Calculated properties

Pca2₁ HfO2, (101) film, -1% epitaxial strain; r2SCAN+rVV10; mean net Bader charge of Hf: 2.73 e; mean net Bader charge of O: -1.36 e